WMoGe2Si2 in Amm2, (010) surface, 4.6 Å film by HSE06 => workfunction 4.48 eV
Cu2HgSSe3Si (010) in Cm, No. 8, 8.0 Å thick layer by MS-PBEl => calculated E_g 1.21 eV
Mo5TaW4 (101) in P4/mmm, No. 123, 12.4 Å thick layer by PBEsol => workfunction 4.05 eV
B2GeNb4Sn (11-20) in P-6m2, No. 187, 4.9 Å thick layer by r²SCAN => γ_surf 2.47 J/m^2
Y4AgSeS2 in P2/m, Te substituting for S (site 2 of 2), 1 in 8 by PBEsol => density of states within about 0.4 eV of the Fermi energy 0.526 states/eV per atom
Al2SeSTe in Cc by HSE12 => onset of the high-absorption region (α ≥ 10/μm) 3.949 eV, reflectivity at 589 nm 17.14 %, refractive index at a wavelength of 589 nm 2.413, absorption index k at 589 nm 0.000, refractive index at a wavelength of 193 nm 2.767, absorption index k at 193 nm 1.950
HgSeTeZn (110) in Pmn21, No. 31, 7.7 Å thick layer by WC (remark: doubtful: it includes the strain energy of another functional's geometry) => γ_surf 0.37 J/m^2
PdPtNi6B4 in Amm2 by r²SCAN => mass density 10.18 g/cm³, mean nearest-neighbour (NN) spacing 2.145 Å, a 4.410 Å, b 7.193 Å, cell parameter along the c axis 7.169 Å, mean interatomic distance between palladium and its 15 nearest neighbouring atoms 2.539 Å
AlCu5 (10-10) in P-62m, No. 189, 15.3 Å thick layer by HSE06 => calculated E_g 0.00 eV
Br6Cs2GePb in I4/mmm, No. 139, I_{Br}, 1 in every 18 substituted by PBEsol => substitution energy E_sub 0.46 eV
Mg2RhAl3 in P63/mmc, (10-10) surface, 4.5 Å film by HSE06 (remark: doubtful: it includes the strain energy of another functional's geometry) => γ_surf 1.09 J/m^2
ordered Sn0.25Ge0.75O2 in Cmmm, No. 65, P_{O} (site 1 of 3), 1 in every 16 substituted by PBEsol (remark: doubtful: the cell isn't fully relaxed) => net μ_spin per cell 0.490 μB, largest on-site spin moment 0.074 μB
Al5Ni2RhRu2 (110) in P4mm, No. 99, 8.4 Å thick layer by r²SCAN => γ_surf 2.09 J/m^2
Br4Cl2SeTl2 (101) in I4/m, No. 87, 11.6 Å thick layer by LDA => calculated E_g 1.72 eV
F6HHgLi2 (100) in C2/m, No. 12, 8.4 Å thick layer by HSE06 => density of states within about 0.2 eV of the Fermi energy 0.321 states/eV per atom
AuSbTe in C2/c by PBEsol (remark: doubtful: it relaxed to a cell whose proportions differ from the given one's by over 8%) => arithmetic mean of the Voigt and Reuss shear moduli 23.50 GPa, E_Hill 59.11 GPa, Poisson's ratio (Voigt–Reuss–Hill average) 0.257, longitudinal sound speed in the polycrystalline material 2.747 km s⁻¹, transverse sound velocity v_t of the polycrystalline aggregate 1.570 km s⁻¹, Θ_D (elastic) 175.5 K
Al2As5B2Ga in R3m, No. 160 by rev-vdW-DF2 (remark: doubtful: it includes the strain energy of another functional's geometry) => formation energy per atom -0.07 eV per atom
GaIn2Te3 in P-3m1, No. 164, In_{i}[0], 24 atoms/cell by optB86b-vdW => density of states within about 0.4 eV of the Fermi energy 0.436 states/eV per atom
InPtRh2 in I4/mmm, No. 139, Zn_{In}, 1 in every 8 substituted by HSE06 => substitution energy E_sub 0.32 eV
MnIr2Al3 in P4/mmm, Ge substituting for Al (8-fold site), 1 in 12 by r²SCAN => a 2.905 Å, cell parameter along the c axis 9.686 Å, average distance from the dopant site to its 8 nearest neighbors 2.577 Å, ΔV/V (per-atom volumes) 0.660 %
AuCu2Zn in I-4m2 by r2SCAN+rVV10 => density of states within about 0.2 eV of the Fermi energy 0.278 states/eV per atom, average v_F 11.68 10⁵ m/s
Pt2RhSn4 (10-11) in R-3m, No. 166, 7.2 Å thick layer by mBEEF => workfunction 4.42 eV
HgS in P42/mnm, (100) surface, 14.3 Å film by HSE06 => calculated E_g 1.09 eV [lab value: bulk HgS (P3121): band gap = 2.1 eV (red form)]
Cu5Ni3 in Fmmm, No. 69 by EAM (force field) => V/N 11.5 A^3/atom